DFT results

crystal & space group & method & enthalpy of formation [eV/atom] \\
\hline
CsInBr$_3$ & P$\bar{3}$m1, No. 164 & r2SCAN+rVV10 & -1.38 \\